According to HSE06 hybrid DFT, the (100) surface of Ga4Al2AsSb5 (C2) (19.2 Å film) has a theoretical E_g^dir of 1.133 eV.

At the HSE06+D3(BJ) level, PbLa2I2 (P-3m1, #164) shows a theoretical E_g^dir of 0.730 eV and a directionally averaged hole effective mass (harmonic mean) of 0.553 m₀.